Hartree-Fock gives Ba2SrIn2As4 (C2/m) a computed Eg (direct) of 5.884 eV.